First-principles data

formula  space group  case  theory  remark  result
Ir7Cu  Fm-3m, No. 225  -  HISS  -  near-Fermi-level density of states (DOS, window half-width ≈ 0.4 eV) 0.680 states/eV per atom
1T-titanium diselenide  -  Ti-site Hf, Hf doping level: 25%  HLE17  -  near-Fermi-level density of states (DOS, window half-width ≈ 0.4 eV) 0.302 states/eV per atom
Ba5CaMg4  P4/mmm  Ag substituting for Mg (site 2 of 2), 1 in 16  PET-MAD-S 1.6 (machine-learned potential)  -  ΔE_sub -0.23 eV
Mg2CdTeO6  R3, No. 146  neutral Cd vacancy, calculated in a cell of 40 atoms  r²SCAN  -  average outward breathing displacement of the defect's nearest neighbours 0.052 angstrom; largest atomic shift in the host crystal 0.220 angstrom
BaPdP  P63/mmc  (11-20) surface, 10.4 Å film  HISS+SOC  -  calculated electronic band gap 0.00 eV
LiMgCl2Br  P21/m, No. 11  (010) surface plane, film thickness 11.3 Å  r²SCAN  -  E_vac − E_VBM 7.41 eV
Sc3SiSe  P21/m, No. 11  (100) surface plane, film thickness 14.9 Å  optB86b-vdW  -  calculated electronic band gap 0.00 eV
Rb2LiCrBr6  P-3m1, No. 164  (10-10) surface plane, film thickness 6.3 Å  r2SCAN+rVV10  -  net magnetization 0.30 μB/atom
Ti3Ru2Cu  P4/mmm, No. 123  -  PET-OMAD-S (machine-learned potential)  -  mean atomic volume 14.1 Å³ per atom
NiGaO3  -  (001) thin film, thickness ≈ 9 Å, indexed as {0001} in the underlying hexagonal cell  SCAN+rVV10  -  E_vac − E_VBM 5.85 eV
CsRbCaH4  Cmcm, No. 63  -  PBEsol  -  formation energy -0.36 eV/atom
delafossite CuScO2  R-3m  -  optPBE-vdW  -  compression modulus 135 GPa
Pt2Cu5Ge  Pbam, No. 55  neutral Cu on the Pt site, supercell size: 32 atoms, reference: pure elements  PBEsol  -  formation energy E_f 0.86 eV
HfZrSe2Te2  P-3m1, No. 164  neutral Zr vacancy, supercell size: 48 atoms, reference: pure elements  rVV10  doubtful: the cell, or its vacuum, may be too small for this result  formation energy E_f 4.59 eV
K2CuIrH6  P-3m1, No. 164  (11-20) surface plane, film thickness 8.4 Å  HSE06  -  E_surf 0.34 J m-2
Os4Si3Ge  R3, No. 146  -  GW (G₀W₀@PBEsol)  -  onset energy of strong light absorption (abs. coeff. 10/μm) 1.333 eV; optical reflectance for 589 nm light 47.05 %; index of refraction n for 589 nm light 5.031; imaginary refractive index (589 nm) 1.279; index of refraction n for 193 nm light 3.318; imaginary refractive index (193 nm) 2.150